DFT results

Compound & Symmetry & Functional & σ_abs/V for a small spherical nanoparticle in water at λ = 400–700 nm [μm²/μm³] & σ_abs/V for a small spherical nanoparticle in water at λ = 700–1350 nm [μm²/μm³] \\
\hline
CuTaNbS4 & P3m1, No. 156 & r2SCAN+rVV10 & 6.4 & 2.5 \\